With PET-MAD-S 1.6+D3(BJ) (machine-learned potential), we obtain for Bi2Sb2Se3Te3 [Cm] a mean atomic volume of 30.8 Å³ per atom. Calculations on Fe3Co2Pd5 [C2/m] with SevenNet-l3i5 (machine-learned potential) yield a K0 of 171 GPa.